First-principles data

With r2SCAN, we obtain for tetragonal Hf2TiNbO [P4/mmm] an occupation n_5d per Hf atom of 2.9, a centre of gravity of the occupied Hf 5d states with respect to the Fermi energy of -1.97 eV, an occupation n_3d per Ti atom of 2.7, a centre of gravity of the occupied Ti 3d states with respect to the Fermi energy of -1.78 eV, an occupation n_4d per Nb atom of 4.4 and a centre of gravity of the occupied Nb 4d states with respect to the Fermi energy of -1.54 eV.
With r2SCAN, we obtain for hexagonal K3TaF8 [P63mc] a compression modulus of 33 GPa.